Calculated properties

rock-salt SrS [Fm-3m], +3.6% biaxial strain in the (110) plane by HSE06 => theoretical E_g 3.39 eV [lab value: unstrained SrS (Fm-3m): band gap = 4.1 eV (298 K)]
ordered Ge₀.₂₅Si₀.₇₅O₂ [C2/m, #12], under biaxial strain of +1% in the (100) plane, other dimensions fixed by PBE => hole eff. mass (directional harmonic avg.) 1.317 m₀, mean in-plane normal stress in the tension-positive convention 6.439 GPa